Simulation summary

At the r²SCAN level, KRh$_{2}$SbP (space group I4mm) shows a reflectance (450 nm) of 44 %, a reflectance (550 nm) of 45 %, a reflectance (633 nm) of 35 % and a reflectance (650 nm) of 34 %.
At the r²SCAN level, Ru$_{2}$MnGa (space group P4/mmm) shows a reflectance (450 nm) of 54 %, a reflectance (550 nm) of 57 %, a reflectance (633 nm) of 59 % and a reflectance (650 nm) of 59 %.
At the r2SCAN+rVV10 level, La$_{4}$GeTe$_{3}$ (space group I4/mmm) shows a reflectance (450 nm) of 26 %, a reflectance (550 nm) of 30 %, a reflectance (633 nm) of 30 % and a reflectance (650 nm) of 30 %.
According to r²SCAN, TaVMo$_{6}$ (space group Cmmm) has a reflectance (450 nm) of 59 %, a reflectance (550 nm) of 59 %, a reflectance (633 nm) of 61 % and a reflectance (650 nm) of 62 %.
According to r²SCAN, Zr$_{3}$Ag$_{2}$Zn (space group P4/mmm) has a reflectance (450 nm) of 47 %, a reflectance (550 nm) of 54 %, a reflectance (633 nm) of 57 % and a reflectance (650 nm) of 58 %.
At the r²SCAN level, Nb$_{2}$Rh$_{3}$In (space group P4/mmm) shows a reflectance (450 nm) of 55 %, a reflectance (550 nm) of 61 %, a reflectance (633 nm) of 61 % and a reflectance (650 nm) of 61 %.
According to r²SCAN, Cr$_{2}$Ni$_{9}$Ga (space group P4/mmm) has a reflectance (450 nm) of 63 %, a reflectance (550 nm) of 68 %, a reflectance (633 nm) of 70 % and a reflectance (650 nm) of 70 %.
At the r²SCAN level, Th2CH2 (space group P-3m1) shows a reflectance (450 nm) of 29 %, a reflectance (550 nm) of 35 %, a reflectance (633 nm) of 45 % and a reflectance (650 nm) of 47 %.